Q: What does PBE give for MgTe2 (R-3m) (remark: doubtful)?
A: The DOS within ~0.2 eV of E_F is 0.130 states/eV per atom.

Q: What does PBEsol give for LiGaGe (P6₃mc) (-2% equibiaxial strain in (0001)) (remark: doubtful)?
A: The DOS within ~0.2 eV of E_F is 0.061 states/eV per atom.

Q: What does GW (G0W0@PBE) give for zinc-blende GeC (F-43m)?
A: The theoretical band gap E_g is 2.27 eV.

Task: estimate the PET-OMat-S (machine-learned potential) result for ZrHfH₂ (Pmm2).
Answer: mean atomic volume 12.8 Å³/atom